Simulation summary

silanol-terminated SiO2 (α-cristobalite, (101) face) with 4.9 single ≡Si–OH sites per nm², O atom (in C10H10O3Y; bonded to 2 O) of the adsorbed product of the step O-Y(C5H5)2* + O3 → O-Y(C5H5)(C5H5O3)* (earlier: YCp3 binds at O-H and loses Cp as CpH), coverage 0.61 × 10¹⁴ cm⁻²; r2SCAN+rVV10 (remark: the product may have lower forms); O-O bond length (min): 1.43 Å; maximum bond distance r_max(O–O): 1.44 Å; height relative to the topmost heavy atom of the surface before adsorption: 2.4 Å